Computed values

YbAl2Si2(11-20) surface [P-3m1], t_film = 12.4 Å by DFT-PBEsol (remark: doubtful) => DOS within ~0.2 eV of EF 1.176 states/eV per atom
Pt2Ag3 [I4/mmm], (101) surface, 5.5 Å film by HSE12 (remark: doubtful) => DOS within ~0.2 eV of EF 0.295 states/eV per atom
Ir3Zn7(110) surface [C2/m], t_film = 14.7 Å by DFT-PBEsol => DOS within ~0.2 eV of EF 0.334 states/eV per atom
CaCuO2(001) surface [Cmcm], t_film = 5.7 Å by DFT-HSE06 => DOS within ~0.2 eV of EF 0.590 states/eV per atom
Hf3C2N [P-3m1] by DFT-r2SCAN => DOS within ~0.2 eV of EF 0.148 states/eV per atom
Mn2Co3Al(010) surface [Cmmm], t_film = 5.9 Å by DFT-r2SCAN => DOS within ~0.2 eV of EF 0.682 states/eV per atom, DOS spin polarization near EF -33.04 %, largest atomic spin magnetic moment 3.603 Bohr magnetons
Sc3Ir2In3(10-10) surface [P-62m], t_film = 19.2 Å by r2SCAN+D3(BJ)-ATM+SOC (remark: doubtful) => DOS within ~0.2 eV of EF 0.551 states/eV per atom
Rh3PtAl4(110) surface [P4/mmm], t_film = 6.2 Å by r2SCAN+SOC => DOS within ~0.2 eV of EF 0.490 states/eV per atom
Y2SiS(001) surface [I41/amd], t_film = 11.3 Å by MS-PBEl => DOS within ~0.2 eV of EF 0.118 states/eV per atom
MoVSe2Te2 [Pm], sheet, 3 layers by optB86b-vdW => DOS within ~0.2 eV of EF 0.672 states/eV per atom, DOS spin polarization near EF -17.64 %, largest atomic spin magnetic moment 0.594 Bohr magnetons
InGa4Al(100) surface [C2/m], t_film = 13.5 Å by DFT-PBEsol (remark: doubtful) => DOS within ~0.2 eV of EF 0.375 states/eV per atom
Ti3Co2Ga3 [P-62m] by DFT-PBEsol => DOS within ~0.2 eV of EF 0.514 states/eV per atom, isotropic shear modulus μ (Hill approximation) 80.00 GPa, VRH Young's modulus 204.3 GPa, elastic stiffness c11 260.3 GPa, elastic stiffness c12 107.9 GPa, elastic stiffness c13 106.6 GPa
BaAuSn, (11-20) film, ca. 12 Å thick, outermost tin exchanged for silicon by DFT-PBEsol => DOS within ~0.2 eV of EF 0.639 states/eV per atom
Rh2Pt(100) surface [I4/mmm], t_film = 9.5 Å by DFT-PBEsol (remark: doubtful) => DOS within ~0.2 eV of EF 1.722 states/eV per atom
TaNb2(001) surface [I4/mmm], t_film = 14.8 Å by MS-PBEl => DOS within ~0.2 eV of EF 1.084 states/eV per atom
MnFe3Ni2 [P4mm] by HSE12s => DOS within ~0.2 eV of EF 0.220 states/eV per atom, DOS spin polarization near EF -7.69 %, largest atomic spin magnetic moment 3.896 Bohr magnetons
Y2HfGa2, (100) film, film thickness ~14 Å, plane indexed on the ordered lattice, In replacing the outermost Ga atoms by DFT-PBEsol => DOS within ~0.2 eV of EF 1.127 states/eV per atom
Au2Sb(11-20) surface [P63/mmc], t_film = 4.2 Å by MS-PBEl (remark: doubtful) => DOS within ~0.2 eV of EF 0.566 states/eV per atom
Cu5Sb(010) surface [C2/m], t_film = 5.6 Å by DFT (LDA) => DOS within ~0.2 eV of EF 0.313 states/eV per atom
BaCaZn [P4/mmm] by DFT-r2SCAN => DOS within ~0.2 eV of EF 0.831 states/eV per atom
CoNi2Cu(110) surface [P4/mmm], t_film = 5.2 Å by DFT-r2SCAN => DOS within ~0.2 eV of EF 0.928 states/eV per atom, DOS spin polarization near EF -65.87 %, largest atomic spin magnetic moment 2.144 Bohr magnetons
ScTi3(001) surface [Pmmn], t_film = 5.2 Å by GAM => DOS within ~0.2 eV of EF 2.222 states/eV per atom
CaZrP(100) surface [P4/nmm], t_film = 14.4 Å by DFT-HSE06 => DOS within ~0.2 eV of EF 0.357 states/eV per atom
CoSn2, (100) film, ca. 13 Å thick, outermost tin exchanged for germanium by DFT (LDA) => DOS within ~0.2 eV of EF 0.643 states/eV per atom
AgCu(001) surface [Cmmm], t_film = 9.6 Å by DFT-PBEsol (remark: doubtful: the k-mesh, or the interpolation on it, may be too coarse) => DOS within ~0.2 eV of EF 0.373 states/eV per atom
Ti5O2, (001) film, about 8 Å thick by rev-vdW-DF2 => DOS within ~0.2 eV of EF 0.869 states/eV per atom
MgNi2In(10-10) surface [P63/mmc], t_film = 3.7 Å by DFT-HSE06 => DOS within ~0.2 eV of EF 0.548 states/eV per atom
HfZr2NbN4(11-20) surface [R-3m], t_film = 4.8 Å by DFT-HSE06 => DOS within ~0.2 eV of EF 0.528 states/eV per atom
ZrInSb2(010) surface [Amm2], t_film = 5.9 Å by SCAN+rVV10 (remark: doubtful) => DOS within ~0.2 eV of EF 0.565 states/eV per atom
YRh2B2C(100) surface [I4/mmm], t_film = 3.7 Å by DFT-PBEsol => DOS within ~0.2 eV of EF 0.413 states/eV per atom
MgZr(101) surface [P4/nmm], t_film = 8.7 Å by DFT-HSE06 => DOS within ~0.2 eV of EF 0.760 states/eV per atom
AgAl6 [I4/mmm] by DFT (LDA) => DOS within ~0.2 eV of EF 0.363 states/eV per atom